Formula	System	Functional	Remark	Result
a-HfO2 between tungsten (110) contacts	O atom (bonded to 2 Hf at 1.98 to 2.00 Å and 1 W at 2.12 Å; 2.2 Å into the amorphous HfO2 from the electrode's outer plane) in a stack	LAK ΔSCF on r2SCAN geometries	atoms' shifts narrowly missed their lab check; one small model of the interface; the stack has a lower, rebuilt form; the shift's zero is unsure by a few tenths of an eV	O 1s core-electron binding energy shift (ΔCEBE), zeroed at the mean for amorphous HfO2 lying 3 to 5.5 Å from the metal 0.11 eV
excess Si atom in non-crystalline MoN	relaxed from the largest voids, mean over sites	RPBE on r2SCAN geometries	not checked against measurements; a learned potential made the glass	solution energy with respect to elemental bulk Si -0.02 eV
isolated neutral B–Si atom pair	lowest electronic state found, spin-unrestricted	scalar-relativistic r2SCAN	-	net unpaired electron count at an internuclear distance of 0.7 Å 1; net unpaired electron count at an internuclear distance of 0.8 Å 1; net unpaired electron count at an internuclear distance of 0.9 Å 1; net unpaired electron count at an internuclear distance of 1 Å 1; net unpaired electron count at an internuclear distance of 1.1 Å 1; net unpaired electron count at an internuclear distance of 1.2 Å 1
hydroxylated (-111) face of monoclinic-phase HfO2 bearing 2.3 terminal and 2.3 bridging OH groups per square nanometer	Si atom (bonded to 3 Cl and Si, and to 2 O of the surface) of intact adsorbed Si2Cl6, coverage 0.76 per nm²	HSE06 ΔSCF on r2SCAN+rVV10 geometries	its lab check passed, but had no case like this; partly dissociated, with a bond stretched by over 18%; at best metastable, as a reacted form is lower	binding energy Eb of the silicon 2p3/2 level with respect to the vacuum level of the surface without adsorbates (calibrated to one measured line) 107.44 eV
the reaction RhCl2* → RhCl* + Cl* on Al/Rh-terminated RhAl(110)	-	RPBE//rev-vdW-DF2	this method puts whole depositions too far uphill	energy change of the surface reaction, each species adsorbed on its own 0.19 eV
orthorhombic Pca2_1 Hf0.5Zr0.5O2 with Y and Ge on 6.25% and 3.12% of the cation sites and compensating V_O on 1.56% of the O sites	stress-free, one quasi-random Zr15Hf14Y2GeO63 cell, single domain, axis 1 the long one and 3 along the polarization as counted from fluorite	r2SCAN+rVV10	not checked against measurements; functionals disagree widely	33 component of the piezoelectric stress tensor e -1.18 C m⁻²
gas-phase dissociative ionization e⁻ + Rh(OMe)2 → Rh(OMe) + OCH3⁺ (rearranged) + 2 e⁻	-	ωB97M-V//ωB97X-D3(BJ)	not checked against measurements; unsure, as CCSD(T) disagrees	0 K thermochemical limit for the reaction 10.07 eV
decomposition of adsorbed MoO(OH)Br2 to adsorbed MoOBr2 and adsorbed OH on the Mo(321) surface	-	harmonic transition-state theory on optB88-vdW//rev-vdW-DF2	the same calculation in rev-vdW-DF2 missed its lab check on barriers; further bonds break past the saddle	200 °C forward rate constant, log10(k/s⁻¹) 10.1; 300 °C forward rate constant, log10(k/s⁻¹) 10.6; 400 °C forward rate constant, log10(k/s⁻¹) 11.0